Within DFT (r2SCAN), the (112) facet of tetragonal SrPd2Ga2 [P4/nmm] is found to have an E_vac − E_F of 3.52 eV.